Within a mean-field microkinetic model on r²SCAN+rVV10//rev-vdW-DF2 (worse than guessing on published processes), deposition of rhodium on Rh(111) by thermal ALD cycles of Rh(CF3COCHCOCF3)(CO)<sub>2</sub>/O<sub>2</sub>/H<sub>2</sub> (doses: 10 Pa for 2 s then 100 Pa for 10 s then 100 Pa for 10 s, with 5 s purges, hfac: hexafluoroacetylacetonate) (remark: this model missed its lab check; depends on steps whose barriers are unknown; the model has no sink for the precursor's carbon, so any that stays limits growth; the slab's lower magnetic state isn't used; self-limited growth) is found to have a net Rh growth per cycle (100 °C) of 1.7 atoms/nm², a net Rh growth per cycle (200 °C) of 1.4 atoms/nm², a net Rh growth per cycle (300 °C) of 3.9 atoms/nm² and a net Rh growth per cycle (400 °C) of 4.2 atoms/nm².